At the r2SCAN+D3(BJ) level, a neutral xenon interstitial defect in ZnLiCl₃ in C2/m (simulation box of 30 atoms) shows a largest shift of a host atom of 2.055 Å. According to HISS, ω-tungsten diboride has a density of states within about 0.4 eV of the Fermi level of 0.206 states/eV per atom. According to PBEsol, the (100) surface plane of ordered AlAs₀.₂Sb₀.₈ in Imm2 (6.4 Å thin film) (remark: doubtful) has a work function of 5.03 eV. According to GFN1-xTB (tight binding), a chlorine substitutional on sulfur (next to 3 Mo) in Mo₃NbS₄Se₄ in Pmm2 (substitution level 1/16) has a density of states within about 0.4 eV of the Fermi level of 0.536 states/eV per atom. According to r2SCAN, the (101̄0) surface plane of InAu₂Sr in P6₃/mmc (12.4 Å thin film) has a density of states within about 0.2 eV of the Fermi level of 0.461 states/eV per atom. According to r2SCAN, a phosphorus substitutional on arsenic (site 6 of 6) in Al₂InAs₃ in P1 (substitution level 1/12) has a substitution energy of -0.12 eV. At the r2SCAN level, Pb2HgSnTe2Se2 in P2/m shows a formation energy of -0.37 eV/atom. At the r2SCAN level, Pb₄SrS₅ in Immm shows a formation energy of -1.03 eV/atom. According to MS-B86bl, ordered In₀.₁₂₅Ga₀.₈₇₅As₀.₁₂₅P₀.₈₇₅ in Pmm2 (dopants on nearby sites) has a calculated widest gap near the Fermi level of 1.575 eV and a calculated gap between filled and empty levels of 1.575 eV. According to r2SCAN, a lead substitutional on silicon in Nb₃Si₂ in P4/mbm (substitution level 1/12) has a lattice constant a of 6.795 Å, a lattice constant c of 3.532 Å, a mean distance from the doped site to its 9 nearest neighbours of 2.786 Å and a change in volume per atom of 2.669 %. At the r2SCAN level, Mn2CoGe in F-43m shows a density of states within about 0.4 eV of the Fermi level of 0.569 states/eV per atom, a spin polarisation near the Fermi level of -34.67 % and a largest spin moment on one atom of 3.794 μB. At the r2SCAN level, a neutral Ga vacancy (5-fold site) in La2Pt4Ga3Si in C222 (30-atom cell, from the pure elements) shows a formation energy of 2.14 eV. According to PBEsol, the (112̄0) surface plane of CaKSbI₆ in P312 (7.8 Å thin film) has an electron affinity of 3.87 eV. At the HSE12s level, the (010) surface plane of ordered AlAs₀.₄Sb₀.₆ in Cm (4.2 Å thin film) shows an electron affinity of 3.61 eV. At the r2SCAN level, K4AuCuAs2 in C2/m shows a bulk modulus of 24 GPa. At the r2SCAN level, an indium substitutional on silicon (site 3 of 3) in β′-Mg₉Si₅ (substitution level 1/10) shows a density of states within about 0.4 eV of the Fermi level of 0.151 states/eV per atom. At the rev-vdW-DF2 level, a neutral missing hafnium atom in ZnRh₂Hf in P4/mmm (32-atom host supercell, chemical potentials taken from the elemental phases) (remark: doubtful: it includes the strain energy of another functional's geometry) shows a formation energy of 3.98 eV. According to GAM, a neutral titanium antisite on the hafnium site (next to 6 N) in Ti₂Hf₃C₂N₃ in R3̄m (simulation box of 40 atoms) has a density of states within about 0.4 eV of the Fermi level of 0.319 states/eV per atom. At the PET-MAD-S 1.6 (machine-learned potential) level, a neutral missing vanadium atom (next to 7 Mo and 7 V) in Mo₂V₃ in R3̄m (35-atom supercell, Mo-rich conditions) shows a formation energy of 3.31 eV. At the HLE16 level, the (001) surface plane of ReTl₂Cl₂Br₄ in C2/m (5.9 Å thin film) (remark: not the ground state) shows an electron affinity of 5.85 eV. According to LDA, InCdPSe in R3m (remark: doubtful: the gap is so narrow that the bands may be inverted) has an electron effective mass of 0.03 m_e. At the r2SCAN level, a tantalum substitutional on niobium (site 2 of 2) in Nb₂HfSi₂C₅ in Cm (substitution level 1/6) shows a density of states within about 0.4 eV of the Fermi level of 0.302 states/eV per atom. According to HSEsol, a (112̄0)-oriented slab of SnSc₂N (roughly 10 angstroms thick, using the ordered phase's crystallographic axes, outermost scandium atoms replaced by yttrium) has a work function of 2.80 eV. At the r2SCAN level, a platinum substitutional on silicon in Cr3Si-type Nb₃Si (substitution level 1/8) shows a substitution energy of -0.33 eV. According to rSCAN, a lead substitutional on tin (8-fold site) in Sn₄Zr₅ in P6₃/mcm (6.25% Pb-doped) has a density of states within about 0.4 eV of the Fermi level of 0.556 states/eV per atom. According to r2SCAN, the (010) surface of Sr2Ga2Al in C2/m (4.6 Å film) has a calculated band gap of 0.00 eV. At the BEEF-vdW level, Hf5ZrCoIn2 in Amm2 shows a density of states within about 0.4 eV of the Fermi level of 1.041 states/eV per atom and an energy of mixing from Zr6CoIn2 and Hf6CoIn2 in the P-62m structure of 8.546 meV/atom. According to r2SCAN+D3(BJ), a neutral missing arsenic atom (site 3 of 5) in Ga₂In₄PAs₅ in Pm (simulation box of 24 atoms) has a calculated gap between filled and empty levels of 0.000 eV. At the PBEsol level, a neutral manganese antisite on the indium site (site 1 of 2) in In₂MnS₂Se₂ in C2 (simulation box of 35 atoms) shows a net spin moment of the cell of 29 μB and a largest spin moment on one atom of 4.097 μB. According to PBEsol, the (11-20) surface of Zr2TiN in P63/mmc (7.9 Å film) has a calculated band gap of 0.00 eV. At the PBEsol level, the (110) surface of Sc5Co4Sn in P4/mmm (6.5 Å film) shows a density of states within about 0.2 eV of the Fermi level of 0.994 states/eV per atom. At the r2SCAN level, the (0001) surface plane of GaMg₂ in P6₃/mmc (7.2 Å thin film) shows a work function of 3.96 eV.